When the initial uptake of Mo(CO)6 after the inhibitor acetic acid (100 Pa; a layer with a one-molecule gap in each cell wherever it stays) on clean W(110) vs. a-Si₃N₄, σ(NH₂) = 4.3 nm⁻², σ(NH) = 4.3 nm⁻² (at 10 Pa precursor) is calculated with transition-state theory on optB88-vdW//r2SCAN+rVV10 (no better than guessing on published processes) (remark: r2SCAN+rVV10 missed its lab check on sticking probabilities; first steps on ideal surfaces, not a film's selectivity; one patch of a glass that a learned potential made; the slab has a lower form; this approach missed its lab check on selectivity; uptake on W(110) may be too low), the decadic logarithm of the uptake rate ratio r(W(110))/r(Si₃N₄) at 150 °C is -15.4, the decadic logarithm of the uptake rate ratio r(W(110))/r(Si₃N₄) at 250 °C is -13.0 and the decadic logarithm of the uptake rate ratio r(W(110))/r(Si₃N₄) at 350 °C is -11.4.